Calculated properties

compound  symmetry  method  result
NaFeV2O7  C2  r2SCAN+U shifted to the HSE06 gap  long-wavelength refractive index 2.11; ε∞ 4.43; refractive index at 589 nm 2.20; birefringence in the long-wavelength limit 0.109; birefringence at 589 nm 0.118; Abbe number 16
monoclinic TiRb₂I₄Cl₂  C2/m  r2SCAN+rVV10 shifted to the HSE06 gap  long-wavelength refractive index 2.23; ε∞ 4.96; refractive index at 589 nm 3.31; birefringence in the long-wavelength limit 0.230; birefringence at 589 nm 1.946; direct absorption onset at α = 1 μm⁻¹ 2.00 eV
hexagonal InAuO₂  P6₃/mmc  r2SCAN shifted to the HSE06 gap  long-wavelength refractive index 2.29; ε∞ 5.25; refractive index at 589 nm 2.40; birefringence in the long-wavelength limit 0.185; birefringence at 589 nm 0.249; direct absorption onset at α = 1 μm⁻¹ 3.39 eV
tetragonal Al₅Ga₄Cs₃  I-4m2  r2SCAN shifted to the HSE06 gap  long-wavelength refractive index 4.43; ε∞ 19.6; refractive index at 589 nm 5.12; birefringence in the long-wavelength limit 0.030; birefringence at 589 nm 1.916; direct absorption onset at α = 1 μm⁻¹ 0.67 eV
monoclinic Cu₄Dy₄K₂Se₉  C2/m  r2SCAN shifted to the HSE06 gap  long-wavelength refractive index 2.61; ε∞ 6.81; refractive index at 589 nm 2.89; birefringence in the long-wavelength limit 0.125; birefringence at 589 nm 0.189; direct absorption onset at α = 1 μm⁻¹ 2.59 eV
TlScP2Se7  C2  r2SCAN+rVV10 shifted to the HSE06 gap  long-wavelength refractive index 2.59; ε∞ 6.73; refractive index at 589 nm 2.90; birefringence in the long-wavelength limit 0.110; birefringence at 589 nm 0.229; direct absorption onset at α = 1 μm⁻¹ 2.29 eV
cubic Sn₃CaCs₄Br₁₂  Im-3m  r2SCAN+rVV10 shifted to the HSE06 gap  long-wavelength refractive index 2.16; ε∞ 4.68; refractive index at 589 nm 2.67; direct absorption onset at α = 1 μm⁻¹ 1.95 eV; calculated energy difference ΔE (absorption onset minus band gap) 0.02 eV; direct absorption onset at α = 10 μm⁻¹ 2.37 eV
tetragonal GaCu₂BS₄  I-4  r2SCAN shifted to the HSE06 gap  long-wavelength refractive index 2.61; ε∞ 6.83; refractive index at 589 nm 2.77; birefringence in the long-wavelength limit 0.008; birefringence at 589 nm 0.004; Abbe number 13